First-principles data

HSE06+SOC predicts that the junction between Al0.3125Ga0.6875As0.9375P0.0625 and Ge, strained to Ge (110) (remark: this method failed a lab check: barrier for electrons) has an E_c(Ge) - E_c(Al0.3125Ga0.6875As0.9375P0.0625) of -0.244 eV.